Calculated properties

phonons at Γ and the response to a field (r2SCAN+rVV10) gives CdCuAgSiTe<sub>4</sub> (I-4) an ε<sub>static</sub> as supplied to AMSET of 12.4 and an effective energy of the polar optical phonons of 18 meV.
r2SCAN predicts that Al<sub>3</sub>AsSe<sub>3</sub> (Cm) has a total magnetic moment per atom of 0.00 μ_B/atom.
r2SCAN gives Ti2In2N (P-3m1) a density ρ of 6.88 g/cm^3, a signed distance to the hull of all other phases (positive above) of 123 meV per atom, a crystal binding energy relative to isolated atoms of 4.64 eV atom⁻¹ and a DOS at the Fermi level of 0.82 per eV per atom.
r2SCAN+rVV10 gives the (001) surface of Ca3MgSe4 (P4/mmm) a surface energy per unit area of 0.54 J m⁻².
r2SCAN predicts that Rb3Ag2F6 (C2/c) (remark: the magnetic order is undecided) has a total magnetic moment per atom of 0.09 μ_B/atom.
r2SCAN, with independent particles predicts that YNiSi (P4/nmm) has a thin-film extinction coefficient (k) at λ = 365 nm of 1.99 and a 365 nm refractive index (RI) of the film of 2.59.
r2SCAN predicts that ZnGeAsP (Cc) has a bulk modulus B<sub>0</sub> of 77 GPa.
r2SCAN gives the (010) face of GaY<sub>2</sub>As (Cmcm) a work function φ of 3.59 eV.